DFT results

* Y3Cu4Ge4 [Immm]: SevenNet-0 (machine-learned potential) formation energy -0.66 eV atom⁻¹